revPBE0 gives Ga5AlSb3As3 (P3m1, no. 156) (remark: doubtful) a computed band gap of 0.93 eV.
GW (G0W0@HSE06) predicts that ZnTiO3 (Pnma) (on the lattice of CdTiO3) has a computed band gap of 4.06 eV. Measurements on unstrained ZnTiO3 (R-3) find a band gap of 3.06 eV.
DFT (PBEsol) gives MnFe3PdNi5 (Pmm2) a computed band gap of 0.00 eV.
r2SCAN+D3(BJ) gives BaCuTeO6 (P312) a computed band gap of 0.00 eV.
mBEEF gives TaHf7N4 (P3m1, no. 156) (on the lattice of TaNb7N4) a computed band gap of 0.00 eV.
GW (G0W0@PBEsol) gives Mg2ZrTiO6 (R3, no. 146) (+2.4% biaxial strain in the (11-20) plane) a computed band gap of 5.56 eV.
SOGGA gives Ti3Zr3VBi2 (P-62m, no. 189) a computed band gap of 0.00 eV.
r2SCAN-L predicts that VCoSi (R-3m, no. 166) has a computed band gap of 0.19 eV.